formula	symmetry	system	theory	remark	result
Ti₁₅In₆BiAs₂ (titanium indium bismuth arsenide)	Fmmm	-	DFT-HSE06	-	density of states N(E) averaged over approximately EF ± 0.4 eV 0.544 states/eV per atom
HfTi₂Sb (hafnium titanium antimonide)	Cmcm	(001) surface plane, 5.9 Å thick film	MS-PBEl	doubtful: it includes the strain energy of another functional's geometry	E_surf 1.88 J/m^2